DFT results

| Crystal | Symmetry | Case | Functional | Remark | Site energy (1.0 Å from the fault's middle, beside 6 C) [eV] |
|---|---|---|---|---|---|
| C | Fd-3m | interstitial Na at the intrinsic stacking fault on (111), charge +1, relative to its lowest site in the bulk | HSE06 on r²SCAN geometries (VASP) | not checked against measurements | -3.124 |